Computed values

crystal  symmetry  system  method  result
Sc2Se3 (scandium(III) selenide)  -  atomically thin sheet  HSE06 hybrid DFT  calculated largest Eg near the Fermi energy 2.345 eV; calculated occupied-unoccupied gap 2.345 eV
ZnNi2La2  Immm  (100) facet, t_film = 8.6 Å  r2SCAN meta-GGA  mean distance to the closest neighbouring atom 2.588 Å; geometric slab thickness excluding atomic radii 6.948 Å; shortest nearest-neighbor distance 2.387 Å